{"compound": "La7Rh3", "space_group": "P63mc", "system": "r2SCAN structure", "method": "r2SCAN + Boltzmann transport with a constant mean free path", "remark": "this method missed its lab check; the bands' parts of the mean Hall coefficient nearly cancel, so unequal scattering could change even its sign", "apparent carrier density from the size of the mean Hall coefficient at 295 K [×10²² cm⁻³]": 3.51, "Hall mobility at 295 K per nm of mean free path [cm²/(V s)]": 0.622}
{"compound": "HfZrO4", "space_group": "Pc", "system": "C on O's site next to N on O's site, polar orthorhombic phase, Hf and Zr in alternate (001) planes, charge +1, on the O site with 2 Hf at 2.12 to 2.24 Å and 2 Zr at 2.15 to 2.26 Å and the O site with 2 Hf at 2.13 to 2.25 Å and 2 Zr at 2.13 to 2.26 Å, atom: Zr with 5 O at 2.04 to 2.28 Å, 1 N at 2.17 Å and 1 C at 2.20 Å, 2.2 Å from the defect", "method": "r²SCAN", "Bader charge of Zr (ground state) [e]": 2.49, "change in the Bader charge of Zr (from the perfect crystal) [e]": -0.18}
{"compound": "near-interface H interstitial in SiO₂/Si(110)", "system": "0.2 Å into the Si from interface 1, bonded to 1 Si at charge +1, bonded to 1 Si at charge -1, Fermi level at the VBM of Si, against H2 molecules", "method": "r²SCAN", "remark": "one site in one model; not checked against measurements", "formation energy (charge +1) [eV]": 0.46, "formation energy (charge 0) [eV]": 1.54}
{"compound": "anatase TiO2", "system": "(001) film strained 50% of the way to the lattice of LaNiO3, space group I41/amd, the ideal anatase cell's axes a ≤ b, single domain at 0 K and fixed strain", "method": "LDA", "remark": "the same calculation in r2SCAN+rVV10 missed its lab check", "mean static permittivity": 46.3, "static permittivity normal to the film": 27.4, "static permittivity along a": 55.7, "static permittivity along b": 55.7, "static permittivity along c": 27.4}
{"compound": "MeSH adsorbed on bare NiSi(010), in the setting Pnma, whose b is the shortest axis", "system": "coverage 0.89 per nm², intact", "method": "r2SCAN+rVV10", "remark": "not checked against measurements; the thin slab distorts; the surface is metastable, as it has a lower form; at best metastable, as a reacted form is lower in r2SCAN+rVV10", "adsorption energy (negative if bound) [eV]": -1.11}
{"compound": "alpha-quartz silica", "system": "P_Si–F_O, charge 0, C1 symmetry, local vibrational mode: the highest of 3, mostly of atoms other than the defect's P and F, in a phonon gap", "method": "r²SCAN", "share of the mode's kinetic energy (on an O 1.63 Å from the defect's P)": 0.28, "share of the mode's kinetic energy (on an O 1.60 Å from the defect's P)": 0.15, "share of the mode's kinetic energy (on an O 1.64 Å from the defect's P)": 0.15, "share of the mode's kinetic energy (on a nearby Si, the higher in share of 2 such)": 0.10, "share of the mode's kinetic energy (on a nearby Si, the lower in share of 2 such)": 0.06, "share of the mode's kinetic energy (on the defect's F)": 0.05}
{"compound": "CH overlayer on Cu(111)", "system": "0.9 nm² cell", "method": "rev-vdW-DF2", "remark": "the surface itself rearranges", "mean formation energy per adsorbate (6.7 per nm², against CH4(g) and H2(g)) [eV]": 2.42, "mean formation energy per adsorbate (10.0 per nm², against CH4(g) and H2(g)) [eV]": 2.59}
{"compound": "P42/nmc tetragonal Hf₀.₅Zr₀.₅O₂, Gd on 12.5% of cation sites, compensating O vacancies on 3.12% of O sites", "system": "clamped to the polar phase's (001) plane at +2% biaxial strain, in its own lowest orientation, one quasi-random Hf14Zr14Gd4O62 cell", "method": "r2SCAN+rVV10", "remark": "the tetragonal cell is distorted, and is tetragonal only on average", "mean Bader charge of Gd [e]": 2.22, "mean Bader charge of Hf [e]": 2.72, "mean Bader charge of Zr [e]": 2.68, "mean Bader charge of O [e]": -1.36}
{"compound": "disordered RuO2 layer on Ru(0001), with 3.8 OH per nm² (a model of ruthenium's native oxide)", "system": "reaction O-H* + RuO4 → O* and (RuO4·H)*, 1.57 nm² cell, gas at 10 Pa", "method": "transition-state theory on rev-vdW-DF2//r2SCAN+rVV10", "remark": "this method missed its lab check on sticking probabilities; a structure isn't fully relaxed; includes a rearrangement of the surface; its electronic state is in doubt; one patch of a glass that a learned potential made; other bonds change too; with estimated vibrations", "log10 of the rate constant of the reaction from the adsorbed state in s⁻¹ (250 °C)": 5.2}
{"compound": "baddeleyite-type hafnium oxide", "system": "Cᵢ, charge +3, spin 1/2, about C1 symmetry", "method": "r2SCAN on HSE06 geometries", "remark": "this charge is never the stable one", "net spin on all the C atoms [electrons]": 0.60, "net spin on all the Hf atoms [electrons]": 0.04, "net spin on all the O atoms [electrons]": 0.36}
{"compound": "overall reaction Mo(PF₃)₆(g) + (2/3) Si₃H₈(g) = MoSi₂(s) + 6 PF₃(g) + (8/3) H₂(g)", "method": "optB88-vdW//rev-vdW-DF2", "remark": "this method missed its lab check, putting depositions too far uphill", "electronic reaction energy [eV]": 1.65, "reaction free energy with each gas at 1 bar (200 °C) [eV]": -3.67, "reaction free energy with each gas at 1 bar (300 °C) [eV]": -4.66, "reaction free energy with each gas at 1 bar (400 °C) [eV]": -5.64}
{"compound": "amorphous Ga-Zn-O with Ga:Zn = 1:1", "system": "O atom (bonded to 2 Ga and 1 Zn; 3.00 Å from the defect) at an O vacancy holding one H (charge +1; as H on metal; the missing O was bonded to 2 Ga and 2 Zn; nearest metals Zn at 1.8 Å, Zn at 2.0 Å, Ga at 2.5 Å, Zn at 3.0 Å and Ga at 3.0 Å)", "method": "HSE06 on r2SCAN geometries", "remark": "such values missed their lab check; a learned potential made the glass", "quadrupole coupling C_Q of ¹⁷O [MHz]": 4.71}
{"compound": "bare W(110)", "system": "ordered monolayer of the carboxylic acid C11H5F17O2 (R-COOH → RCOO* + ½ H2, R = 1H,1H,2H,2H-perfluorodecyl), 2.83 molecules per nm², 1 per cell", "method": "rev-vdW-DF2", "remark": "this kind of calculation missed its lab check; such tilts were far too large", "tilt of the tails from the surface normal [degrees]": 49}
{"compound": "an O vacancy with added 2 H near the interface of amorphous Al2O3 on amorphous InGaZn4O7", "system": "6.4 Å into the amorphous InGaZn4O7 from interface 1", "method": "r²SCAN", "remark": "one site in one model; a metastable level in HSE06; the glass itself may hold the carrier; the same calculation in HSE06 missed its lab check", "transition level above valence band of amorphous InGaZn4O7 (+1/0) [eV]": 1.04}
{"compound": "Si-Ge hydrolysis step in acidic wet etching of SiGe (modeled by the SiH₂(GeH₃)-GeH₃ cluster) with aqueous H₃O⁺", "system": "3 further explicit waters, etchant at 1 mol/L, direct path with no adduct", "method": "ωB97M-V/SMD//B3LYP-D4", "remark": "this method missed its lab check; the change with temperature is unreliable; probably too high, as the hydronium must stay beside the bond; ωB97M-V's barriers for Ge and SiGe are far above those from measured etch rates", "Gibbs energy barrier at 80 °C (largest rise from the reactants or any minimum reached first) [kJ/mol]": 176.6, "log10 of the Eyring rate per bond in s⁻¹ (80 °C, 1 mol/L of etchant)": -13.3, "Gibbs energy barrier at 160 °C (largest rise from the reactants or any minimum reached first) [kJ/mol]": 192.7, "log10 of the Eyring rate per bond in s⁻¹ (160 °C, 1 mol/L of etchant)": -10.3}
{"compound": "polar o-phase (Pca21) HfO₂ (001) film with 6 layers of metal ions and vacuum on both sides", "system": "polar axis c, 1×2 cell, with 2 × (OH⁻ added on the positive face and H⁺ added on the negative face), doped with 1 Ba for Hf and 1 O vacancy per 52 Å² cell, dopants in the outermost cation layer at the polarization's negative face", "method": "PBEsol on r2SCAN+rVV10 geometries", "remark": "not checked against measurements; sensitive to the arrangement of H", "change on doping in the vacuum-level step (polarization's positive face minus polarization's negative face) [eV]": -0.55}